With HSE06 on r²SCAN geometries, we obtain for an In atom (with a share of the trapped electrons; neighbours O at 2.12, 2.23, 2.38 and 2.51 Å; nearest metal Zn at 2.80 Å; 2.46 Å from the defect) at interstitial H (charge -1; as a hydroxyl; nearest metals Ga at 2.4 Å, In at 2.5 Å, Zn at 2.6 Å, In at 2.7 Å and Zn at 2.7 Å) in InGaZnO4 quenched into the amorphous state at 270 K ps⁻¹ (remark: such values missed their lab check, which had only other elements; a learned potential made the glass; it may ionize in a larger cell; metals trap two of the electrons, and in HSE06 such forms are almost never as stable as charge +1; includes a lasting rearrangement of the glass) a quadrupole coupling C_Q of ¹¹⁵In of -352 MHz and a field-gradient asymmetry η of 0.38.